- MgHf2Ni4Al (space group P-3m1), (10-10) surface, 10.7 Å film: LDA density of states within about 0.2 eV of the Fermi energy 0.593 states/eV per atom
- Fe2CoGaC (space group P2/m), N substituting for C, 1 in 6: HSE06 (remark: doubtful: the cell isn't fully relaxed) density of states within about 0.4 eV of the Fermi energy 0.264 states/eV per atom, spin polarization around the Fermi energy -11.80 %, net spin magnetic moment per cell 42.62 Bohr magnetons, maximum site-projected spin moment 2.839 Bohr magnetons
- Ga6Al2P7Sb (space group P1, triclinic), Zn incorporated on the Al sublattice (next to 2 P and 2 Sb), substituted fraction x = 1/4: HSE06 (remark: doubtful) energy of substitution 0.76 eV
- Zn2SeTe (space group I-42d, tetragonal), (110) facet, d_slab = 10.4 Å: HSE06 surface energy γ 0.31 J/m^2
- Pb2GeO4 (space group Fddd, orthorhombic): r²SCAN volume per atom 16.3 Å3/atom
- PbCd3S4 (space group Cm, monoclinic): N12 volume per atom 25.8 Å3/atom
- SrRh6SiAs3 (space group P-6m2, hexagonal), neutral As-on-Rh antisite (12-fold site), 33-atom simulation cell: PBEsol density of states within about 0.4 eV of the Fermi energy 0.457 states/eV per atom
- Ta2Pd (space group P4/nmm, tetragonal): PET-MAD-S 1.6 (machine-learned potential) softest optical mode frequency at q = 0 (negative if unstable) 80.31 cm⁻¹
- BaLaSi2 (space group Cmcm, orthorhombic): PBEsol+D3(BJ) density of states within about 0.4 eV of the Fermi energy 0.685 states/eV per atom
- ZnGaNO (space group Pmc21): PBEsol shear modulus (VRH average) 68.15 GPa, E_Hill 179.2 GPa, Poisson's ratio (Voigt–Reuss–Hill average) 0.315, aggregate compressional wave velocity VP 6.549 km/s, transverse sound velocity vt of the polycrystalline aggregate 3.404 km/s, Debye temperature from elastic constants 500.2 K
- Hf5Co2Pt (space group Fmmm, orthorhombic), Ag incorporated on the Pt sublattice, substituted fraction x = 1/4: PBEsol density of states within about 0.4 eV of the Fermi energy 0.993 states/eV per atom
- Cd5SSeTe3 (space group Cm, monoclinic), (010) facet, d_slab = 6.7 Å: HSE06 theoretical direct gap Eg,dir 2.332 eV
- Y3PdIn2Al3 (space group P-62m): PBEsol c33 147.8 GPa, c44 78.63 GPa, Poisson's ratio (Voigt–Reuss–Hill average) 0.229, aggregate compressional wave velocity VP 5.220 km/s, transverse sound velocity vt of the polycrystalline aggregate 3.094 km/s, Debye temperature from elastic constants 367.7 K
- YNiAu (space group P2_1/c, monoclinic), (001) facet, d_slab = 10.3 Å: LDA (remark: doubtful: it includes the strain energy of another functional's geometry) surface energy γ 1.94 J/m^2
- In5As3S3 (space group Pm, monoclinic), N incorporated on the S sublattice (2-fold site), substituted fraction x = 1/9: PBEsol net spin magnetic moment per cell 1 Bohr magnetons, maximum site-projected spin moment 0.760 Bohr magnetons
- Ca2CdAs2 (space group Cmc2_1, orthorhombic), (010) facet, d_slab = 16.2 Å: r2SCAN+SOC (remark: doubtful: it includes the strain energy of another functional's geometry) surface energy γ 0.82 J/m^2